Formula & Case & Theory & Remark & Shift of the vacuum level by the adsorbate (relative to the adsorbate-free surface) [eV] \\
\hline
pristine monoclinic ZrO₂(1̄11) & reacted SiHMe3 (split into C3H9Si (on O) and H (on Zr)), surface coverage 0.75 nm⁻² & r2SCAN on r2SCAN+rVV10 geometries & other products may be lower & -0.45 \\
hydroxylated α-cristobalite SiO₂(101) (single silanols, 4.9 OH/nm²) & adsorbed product of the step O-Hf(C5H5)(NMe2)2* + H → O-Hf(C5H5)(NMe2)(NMeCH2)* + H2 (earlier: HfCp(NMe2)3 binds at O-H and loses NMe2 as HNMe2), surface coverage 0.61 nm⁻² & r2SCAN on r2SCAN+rVV10 geometries & the product may have lower forms & -0.55 \\